First-principles data

## tetragonal (P42/nmc) ZrO2 with Sn on 6.25% of the cation sites, clamped to the polar phase's (111) plane at -2% biaxial strain, in its own lowest orientation, one quasi-random Zr30Sn2O64 cell
r2SCAN+rVV10 results
mean Z* of Sn: 4.43 e
mean Z* of Zr: 5.40 e
mean Z* of O: -2.67 e